Computed values

## Zr2SiGeO8 (Pmmm), -1.5% biaxial strain parallel to (010), zero out-of-plane strain
GGA-PBEsol results
calculated energy band gap: 1.55 eV

## CaCu5-type SrCu5 (P6/mmm), -3% (0001) biaxial strain
PET-OMAD-S (machine-learned potential) results
lowest q = 0 optical phonon frequency ν_opt (minus sign if imaginary): 71.29 cm^-1

## YSc2AlN4 (yttrium scandium aluminum nitride) (I4/mmm)
GGA-PBE results
heat of formation: -1.53 eV/atom

## Pt2Co2GeSi3 (Pm)
LAK results
remark: doubtful: it includes the strain energy of another functional's geometry
heat of formation: -0.32 eV/atom